Simulation summary

Q: What does RPA@r²SCAN give for YInS₂ [R3̄m]?
A: The enthalpy of formation is -1.73 eV atom⁻¹.